Computed values

We ran DFT-PBEsol on monoclinic Cd<sub>2</sub>O<sub>8</sub>Pb<sub>3</sub> [C2/m] and found that its mean atomic volume is 15.1 Å³ per atom.
In the lab, SiTi (Pnma) shows a band gap of 0 eV (metallic, no gap). When orthorhombic SiTi [Cmmm] is calculated with MS2, the calculated VBM–CBM gap is 0.00 eV.
We ran DFT-PBEsol on tetragonal Hg<sub>2</sub>Te<sub>3</sub>Zn [I4/mmm] and found that its lowest optical phonon frequency at Γ (imaginary shown as negative) is -34.04 1/cm.
When monoclinic Ga<sub>4</sub>Sc<sub>5</sub> [C2/m] is calculated with GAM, the density of states within about 0.2 eV of the Fermi energy is 0.838 states/eV per atom.
We ran DFT-PBEsol on K6O2ClBr [Cmmm] and found that its calculated VBM–CBM gap is 1.05 eV.
We ran DFT-PBEsol on orthorhombic STe<sub>2</sub>Zn<sub>3</sub> [C222] (under biaxial strain of -0.75% in the (001) plane) and found that its mean atomic volume is 22.3 Å³ per atom.
When tetragonal Al<sub>2</sub>Ga<sub>2</sub>N<sub>5</sub>Sc [I-4m2] (Imm2 configuration, 0% heteroatomic pairs) is calculated with hybrid DFT (HSE06), the mean atomic volume is 11.5 Å³ per atom.
When Pd4AuNiSn4 [Pm] is calculated with DFT (r2SCAN) (remark: doubtful), the density of states within about 0.2 eV of the Fermi energy is 0.420 states/eV per atom.